LAK on r2SCAN geometries run on amorphous InGaZnO4 quenched at 3 K/ps, O atom (bonded to 2 Ga and 1 Zn; to 1 In, 2 Ga and 1 Zn without the defect; 2.52 Å from the defect) at an O vacancy (charge 0; the missing O was bonded to 3 Ga; nearest metals Ga at 1.7 Å, Ga at 1.9 Å, Ga at 2.4 Å, Ga at 2.8 Å and Zn at 3.3 Å) (remark: such values missed their lab check; a learned potential made the glass) finished: ¹⁷O C_Q = 4.10 MHz